When a complex of iron substituting for gallium and silicon substituting for gallium in wurtzite gallium nitride (charge +1, spin 5/2, about C1 symmetry, nucleus: Ga with 4 N at 1.94 to 1.96 Å, 3.2 Å from the atom with the most spin) is calculated with PBEsol on HSE06 geometries (remark: the sign means little, as η is near 1), the e²qQ/h for ⁶⁹Ga is 3.55 MHz.

When silver substituting for gallium in beta-gallium oxide (#12) (charge -1, spin 1/2, on the Ga site with 6 O at a mean 2.00 Å, about C1 symmetry, nucleus: Ga with 6 O at 1.90 to 2.09 Å, 3.08 Å from the atom with the most spin) is calculated with PBEsol on HSE06 geometries, the e²qQ/h for ⁶⁹Ga is 7.46 MHz and the ∫(ρ↑ − ρ↓) dV over the atom's Voronoi cell is 0.000 electrons.